With r²SCAN+U, we obtain for CuSiF6 [P-1, No. 2] a volume of 10.9 A^3/atom.